First-principles data

## Ti3MoB4 [Pm, no. 6]
r2SCAN results
titanium 3d density of states at the Fermi energy per eV per titanium atom: 0.67
molybdenum 4d density of states at the Fermi energy per eV per molybdenum atom: 0.76
boron 2p density of states at the Fermi energy per eV per boron atom: 0.071

## Pd3Zn [I4/mmm]
r2SCAN results
Fermi-level density of states: 0.93 per eV per atom

## CuZn(OH)3Cl [P2_1/m, no. 11]
r2SCAN+U+rVV10 results
mean combined spin moment of each Cu atom and the polarization it induces: 1 μ_B

## RbLaTe4 [P4/nbm]
r2SCAN+rVV10 results
cell volume per atom: 37.2 Å^3/atom

## NaDyNiWO6 [P2_1, no. 4]
r2SCAN+U results
Dy 5d electron count per atom (filled states): 1.2
normalized first moment of the occupied Dy 5d projected density of states about the VBM: -3.04 eV
Ni 3d electron count per atom (filled states): 8.2
normalized first moment of the occupied Ni 3d projected density of states about the VBM: -2.40 eV
W 5d electron count per atom (filled states): 3.0
normalized first moment of the occupied W 5d projected density of states about the VBM: -4.49 eV

## Sr2Ag4Ga3Al [P-4m2, no. 115]
r2SCAN results
elastic modulus c11: 95.1 GPa
elastic modulus c12: 31.2 GPa
elastic modulus c13: 54.9 GPa
elastic modulus c33: 91.5 GPa
elastic modulus c44: 29.9 GPa
elastic modulus c66: 19.9 GPa

## Sc2GaSn [P21/m]
r2SCAN results
Vzz at the Ga nucleus: -5.15 ×10²¹ V/m²
EFG asymmetry parameter η at the Ga site: 0.04
Ga quadrupolar coupling constant CQ (absolute value): 21.3 MHz
highest Ga NQR frequency: 10.7 MHz
Vzz at the Sn nucleus: -8.11 ×10²¹ V/m²
EFG asymmetry parameter η at the Sn site: 0.55

## PaNp2S3 [C2/m, no. 12]
r2SCAN results
μ_0M_s: 0.31 T
spin polarization at EF: -10 %